Calculated properties

| compound | system | theory | remark | stable charge q for E_F at the VBM of orthorhombic HfO2 [e] | q_stable at E_F = E_CBM of orthorhombic HfO2 [e] |
|---|---|---|---|---|---|
| O vacancy near the o-HfO2(100)/a-Al2O3 interface | a-Al2O3 side, 1.0 Å from interface 2, local coordination 2 Al + 1 Hf | r2SCAN | one site in one model; shallow levels aren't counted; a lower structure may be missing | 2 | 0.00 |
| O vacancy near the o-HfO2(100)/a-SiO2 interface | distance to interface 1 = 5.7 Å, in a-SiO2, Si coordination number 2 | TASK | one site in one model; shallow levels aren't counted; includes a wider rearrangement of the stack | 2 | -2 |